tetragonal PbTiO₃ (P4mm, #99), Ge_Ti defect by DD-RSH-CAM (remark: this charge state isn't settled) -> shortest Ge–O separation, defect charge +2 1.76 angstrom, off-center displacement of Ge (charge state +2) 0.12 angstrom, shortest Ge–O separation, defect charge 0 1.73 angstrom, off-center displacement of Ge (charge state 0) 0.04 angstrom, shortest Ge–O separation, defect charge -2 1.82 angstrom, off-center displacement of Ge (charge state -2) 0.22 angstrom
rhombohedral BaTiO₃, Ge_Ti defect by r2SCAN -> shortest Ge–O separation, defect charge +2 1.79 angstrom, off-center displacement of Ge (charge state +2) 0.22 angstrom, shortest Ge–O separation, defect charge +1 1.89 angstrom, off-center displacement of Ge (charge state +1) 0.22 angstrom, shortest Ge–O separation, defect charge 0 1.91 angstrom, off-center displacement of Ge (charge state 0) 0.08 angstrom